Bi2Ba3As4 (space group C2/c, no. 15)
functional: HSE06
theoretical direct gap E_g,dir: 1.210 eV

NiAuAl4 (space group P3m1)
functional: PET-OMat-S (machine-learned potential)
bulk modulus: 107 GPa

MgZn2Hg2Te5 (space group Cm)
functional: PET-OMat-S (machine-learned potential)
bulk modulus: 36 GPa

Rh3Mn2In (space group P4/mmm, no. 123)
functional: BLYP
electronic density of states near the Fermi level (within about 0.2 eV): 0.629 states/eV per atom
spin polarization around the Fermi energy: 70.99 %
largest on-site spin moment: 3.411 μ_B